Simulation summary

Q: What does transition-state theory on r²SCAN+rVV10 give for the reaction Si-N + H2O → Si-OH + H-N of one molecule with one Si-N bond in glassy Hf$_2$Si$_2$O$_5$N$_2$ (cleavage of one typical 1.7 Å bond between the attacked Si (bonded to 2 O, 2 N) and N (bonded to 3 Si, at 122° and 123° to the cleaved bond)) (remark: not checked against measurements; a learned potential made the glass; other bonds change too; the highest of 2 saddles; includes the molecule's move from another atom, where it may react more easily; rough, as the saddle's unstable mode wasn't resolved; the attacked bond doesn't fully break; a higher saddle may lie on the way; no tunnelling or back reaction)?
A: The log10 of the pre-exponential factor in s⁻¹ at 25 °C, including the zero-point contribution is 12.9, the log10 of the pre-exponential factor in s⁻¹ at 400 °C, including the zero-point contribution is 12.8 and the log10 of the pre-exponential factor in s⁻¹ at 900 °C, including the zero-point contribution is 12.8.

Q: What does optB88-vdW//rev-vdW-DF2 give for the reaction RuCl* → Ru* + Cl* on Ru/Si-terminated CsCl-type RuSi(110) (remark: the same calculation in rev-vdW-DF2 missed its lab check)?
A: The E$_{TS}$ − E$_{IS}$, with the adsorbed reactant as initial state is 0.86 eV.

Task: estimate the vdW-DF2 result for Me3SiCl/Rh(111) (clean surface) (coverage 1.01 per nm², reacted: split into SiC2H6 (on Rh), CH3 (on Rh) and Cl (on Rh), 1 Si-C and 1 Si-Cl bonds opened) (remark: the same calculation in r2SCAN+rVV10 missed its lab check; other products may be lower).
Answer: ΔE$_{ads}$, reactive, from the gas phase (exothermic < 0) -0.48 eV

Task: estimate the binary-encounter-Bethe (BEB) theory on Hartree-Fock orbitals with an ωB97M-V threshold result for gaseous SF4 (name: sulfur tetrafluoride) (remark: not checked against measurements).
Answer: total ionization cross section at an incident electron energy of 15 eV 0.112 Å², total ionization cross section at an incident electron energy of 20 eV 0.494 Å², total ionization cross section at an incident electron energy of 30 eV 2.22 Å², total ionization cross section at an incident electron energy of 50 eV 4.48 Å², total ionization cross section at an incident electron energy of 70 eV 5.55 Å² and total ionization cross section at an incident electron energy of 100 eV 6.12 Å²

Q: What does r²SCAN+rVV10 give for one Ru atom on free-standing monolayer 1H-MoS2 with O in place of both S atoms of one column (at the transition state for passing through)?
A: The distance of the atom from the monolayer mid-plane is 0.25 Å, the net Bader charge of Ru is 0.28 e, the Hirshfeld magnetic moment of Ru is 0.00 μ_B, the M$_{tot}$ is 0 μ_B, the shortest Ru–S interatomic distance is 2.23 Å and the shortest Ru–Mo interatomic distance is 2.34 Å.

Q: What does ωB97M-V//ωB97X-D3(BJ) give for the gas-phase protolysis WF6 + HI → WF5I + HF?
A: The transmission coefficient κ (Eckart tunneling, highest TS, 100 °C) is 1.5, the transmission coefficient κ (Eckart tunneling, highest TS, 200 °C) is 1.3, the transmission coefficient κ (Eckart tunneling, highest TS, 300 °C) is 1.2 and the transmission coefficient κ (Eckart tunneling, highest TS, 400 °C) is 1.1.

Task: estimate the r2SCAN result for the inversion boundary (IDB* model) with (10-10) boundary plane in gallium phosphide (GaP) in P6$_3$mc, no. 186 (remark: not checked against measurements).
Answer: fault energy per unit area 251 mJ/m²

Q: What does HSE06 on r²SCAN geometries give for a Zn atom (bonded to 5 O; 3.37 Å from the defect) at an O vacancy (charge 0; the missing O was bonded to 1 In and 3 Zn; nearest metals In at 1.7 Å, Zn at 1.8 Å, Zn at 1.9 Å, Zn at 2.3 Å and Zn at 3.4 Å) in amorphous In-Zn-O with In:Zn = 1:3 (remark: such values missed their lab check; a learned potential made the glass)?
A: The electric quadrupole interaction constant C_Q(⁶⁷Zn) is -13.8 MHz.